With PBE, we obtain for rhombohedral ordered SnZr0.5Ti0.5O3 in R3m (remark: doubtful: it includes the strain energy of another functional's geometry) an energy difference ΔE with respect to the P4/mmm phase of -110.9 meV/atom.